Simulation summary

We ran r2SCAN+rVV10 on HfTe<sub>5</sub> (hafnium pentatelluride) (Cmcm) and found that its second-order elastic constant C<sub>11</sub> is 88.7 GPa, its second-order elastic constant C<sub>12</sub> is 4.9 GPa, its second-order elastic constant C<sub>13</sub> is 23.1 GPa, its second-order elastic constant C<sub>22</sub> is 30.9 GPa, its second-order elastic constant C<sub>23</sub> is 5.0 GPa and its second-order elastic constant C<sub>33</sub> is 73.4 GPa.